Calculated properties

Within transition-state theory on optB88-vdW//r²SCAN+rVV10 (no better than guessing on published processes), the initial uptake of (1-ethyl-1,4-cyclohexadiene)(ethylbenzene)ruthenium after the inhibitor (dimethylamino)trimethylsilane (100 Pa; a full layer wherever it stays) on Ru(0001) (clean) vs. a-SiO2 (4.1 OH nm⁻²) (precursor at 10 Pa) (remark: r2SCAN+rVV10 missed its lab check on sticking probabilities; first steps on ideal surfaces, not a film's selectivity; one patch of a glass that a learned potential made; the limits are for a further step that takes 1 s or no time; the reference surface relaxed to a lower form; the slab has a lower form; this approach missed its lab check on selectivity; uptake on Ru(0001) is rough; uptake on SiO2 is rough) is found to have a lower bound on log10 of the ratio of uptake rates, Ru(0001) to SiO2, at 150 °C of 13.9, a lower bound on log10 of the ratio of uptake rates, Ru(0001) to SiO2, at 250 °C of 11.7, an upper bound of log_10(r_Ru(0001)/r_SiO2), r = uptake rate, at 150 °C of 16.9 and an upper bound of log_10(r_Ru(0001)/r_SiO2), r = uptake rate, at 250 °C of 14.0.